| Crystal | Symmetry | Functional | Remark | Result | experiment |
|---|---|---|---|---|---|
| MoCrCo2B6 | Amm2 | PBE | - | mass density 6.80 g/cm3; energy relative to the most stable decomposition products 48 meV per atom; cohesion energy 6.17 eV atom⁻¹; density of states at the Fermi level 0.34 per eV per atom | - |
| TiF4 | I4/mmm | r2SCAN+U | - | mass density 3.36 g/cm3 | TiF4 (Pnma): density = 2.8 g/cm³ (298 K) |
| Lu3Pt5Al6 | I4/mmm | r2SCAN | - | average volume per atom 17.6 Å³ per atom | - |
| Sc2CF2 | R-3m | HSE06 | - | computed energy band gap 1.82 eV | - |
| YCu4In | F-43m | r2SCAN | - | E_f -0.30 eV atom⁻¹ | - |
| CaPb(CO3)2 | R-3 | r2SCAN+rVV10 | - | modulus of elasticity in shear 26 GPa; elastic modulus 70 GPa | - |
| SrMnO3 | R-3m | r2SCAN+U | the magnetic order is undecided | net magnetization 0.00 μB per atom | - |
| Cs3AlO3 | P2_1/c | G0W0 with the Bethe-Salpeter equation (from r2SCAN) | - | computed optical band gap (G0W0-BSE) 4.34 eV; energy of the lowest-lying direct excitonic state at the G₀W₀+BSE level 4.34 eV; computed excitonic binding energy entering the optical bandgap 0.55 eV | - |
| chalcopyrite CuBSe2 | - | an optimally tuned hybrid (PBE-based) | - | tuned short-range Hartree–Fock exchange fraction 26.1 %; mean-square spread of the Wannier orbital chosen for optimal tuning 3.69 Å² | - |
| VCr2Ge | P4_2/mmc | r2SCAN | - | incompressibility 124 GPa | - |
| TaTc2Si | Fm-3m | r2SCAN | - | mass density 11.63 g/cm3; energy relative to the most stable decomposition products 15 meV per atom; cohesion energy 6.82 eV atom⁻¹; density of states at the Fermi level 0.56 per eV per atom | - |
| Gd2AuON | P3m1 | r2SCAN | - | net magnetization 0.00 μB per atom | - |
| CaCr3O4 | Pm-3n | r2SCAN+U | - | E_f -2.26 eV atom⁻¹ | - |
| KNaNi2O4 | Cm | r2SCAN+U | - | mass density 4.68 g/cm3 | - |
| GdBiAl2O6 | R3 | r2SCAN | - | computed energy band gap 3.51 eV | - |
| BeV2O6 | Ama2 | r2SCAN+U | - | net magnetization 0.00 μB per atom | - |
| TaMnP | Pnma | r2SCAN | - | computed energy band gap 0.00 eV | - |
| YTiCoSn | F-43m | r2SCAN | - | largest atom-resolved magnetic moment 1.82 μB; μ_0M_s 0.28 T; modulus of the electron spin polarization P(EF) 73 % | - |
| YAgSe2 | P-3m1 | HSEsol | - | average volume per atom 23.3 Å³ per atom | - |
| CsFe(CO3)2 | R-3c | r2SCAN | - | net magnetization 0.00 μB per atom | - |
| Rb2TlInTe4 | I-4 | r2SCAN+rVV10 | - | net magnetization 0.00 μB per atom | - |
| HfBe6B6 | R-3m | r2SCAN | - | average volume per atom 9.3 Å³ per atom | - |
| NdB12 | Fm-3m | PBE | - | mass density 4.19 g/cm3; energy relative to the most stable decomposition products 48 meV per atom; density of states at the Fermi level 0.08 per eV per atom | - |
| Pa3Rh3Sb4 | I-43d | r2SCAN+rVV10 | - | mass density 11.28 g/cm3; energy relative to the most stable decomposition products -145 meV per atom; cohesion energy 5.86 eV atom⁻¹ | - |
| RbAuI2 | I-42m | r2SCAN+rVV10 | - | modulus of elasticity in shear 5 GPa; elastic modulus 14 GPa | - |
| Lu3Bi2Zr3O8 | P4/mmm | r2SCAN | - | mass density 9.03 g/cm3; energy relative to the most stable decomposition products 45 meV per atom; cohesion energy 6.67 eV atom⁻¹; density of states at the Fermi level 0.17 per eV per atom | - |
| Cs2InBi | I4_1cd | r2SCAN | - | average volume per atom 48.6 Å³ per atom | - |
| Au2MnGa | P4/mmm | r2SCAN | - | net magnetization 0.00 μB per atom | - |
| Li3Fe5S8 | I-4 | r2SCAN+rVV10 | - | E_f -0.81 eV atom⁻¹ | - |
| Na2Au2Ge | Fdd2 | r2SCAN | - | computed energy band gap 0.00 eV | - |
| Hf4NiAl2 | Cmmm | r2SCAN | - | net magnetization 0.00 μB per atom | - |
| ZrPt2Zn | Fm-3m | r2SCAN | - | mass density 13.70 g/cm3; cohesion energy 5.53 eV atom⁻¹; density of states at the Fermi level 0.46 per eV per atom | - |